First-principles data

Within PET-MAD-S 1.6 (machine-learned potential), Mg2Cd4TeSSe4 (C2/m) (remark: doubtful: the cell and its end members may not have kept one structure) is found to have a MgCd2SSe2–MgCd2TeSe2 mixing energy (Immm endmembers as reference) of 3.671 meV per atom.